Computed values

1. CrCu5P (P4/mmm): PBEsol (remark: not the ground state) ρ 7.446 g/cm^3, mean NN distance 2.401 Å, a-axis lattice constant 3.767 Å, c-axis lattice parameter 6.297 Å, mean distance between the Cu site and its first-shell neighbors 2.501 Å
2. thiophosphoryl trifluoride (Pmn2_1): GLLB-SC mh* (harmonic average over directions) 2.642 m₀
3. In2Ga3Al3As8 (P3m1), P3m1 order with 30% unlike pairs: PBEsol formation enthalpy -0.30 eV per atom
4. KInI3 (R-3): SevenNet-l3i5 (machine-learned potential) (remark: without LO-TO splitting) ω_max(Γ) 107 1/cm
5. ScNi3Si2 (P6/mmm): r2SCAN DOS near EF (about ±0.2 eV) 0.713 states/eV per atom
6. Mn4FeRu3Ni4Ga4 (P-43m): BEEF-vdW computed Eg 0.00 eV
7. MgCdO2 (Pmmn): BEEF-vdW mh* (harmonic average over directions) 1.381 m₀
8. Pb4Cd2O4BrCl3 (P1), -1.5% biaxial strain in the (010) plane: HSE06 computed minimum direct band gap 3.518 eV, mh* (harmonic average over directions) 1.122 m₀
9. PdPtB (Cm): HSE06 DOS near EF (about ±0.4 eV) 0.204 states/eV per atom
10. Sc6RuTe2 (P-62m), -2.25% uniaxial strain along [1-100]: vdW-DF-cx computed Eg 0.00 eV
11. Fe3CoMnNi (P4mm), -1.6% biaxial strain in the (001) plane: PBEsol V/N 11.0 A^3/atom
12. WPt2Se3Te3 (Cm), at 4 GPa: rVV10 V/N 23.3 A^3/atom
13. Au2InBi2 (P6_3/mmc): r2SCAN DOS near EF (about ±0.2 eV) 0.345 states/eV per atom
14. NbW5Mo2 (P4/mmm): PET-OMat-S (machine-learned potential) transverse acoustic velocity vT in polycrystalline form 2.778 km/s, Debye temperature from elastic constants 364.7 K
15. Ru2RhNi2Ga5 (R-3m), -1% uniaxial strain along [0001]: r2SCAN power reflection coefficient at 589 nm 48.97 %, index of refraction at 589 nm 2.638, imaginary part of the refractive index at 589 nm 2.728, index of refraction at 193 nm 2.437, imaginary part of the refractive index at 193 nm 2.227
16. InAl5P6 (C222), -2.25% biaxial strain in the (001) plane, other dimensions held: LDA average electron effective mass 0.33 m₀